Calculated properties

According to GGA-PBEsol, a Nb adatom on Al(100) (remark: the same calculation in r2SCAN+rVV10 missed its lab check on barriers; the adatom is metastable, as it's lower once it enters or rearranges the surface; functionals disagree on its spin) has an Ea for exchange with a surface atom of 0.141 eV.